First-principles data

Q: What does PET-OMat-S (machine-learned potential) give for Pb3S2Se (C2/c) (-0.8% biaxial strain in the (001) plane) (remark: without LO-TO splitting)?
A: The highest phonon wavenumber at q = 0 (without LO–TO splitting) is 203 cm⁻¹.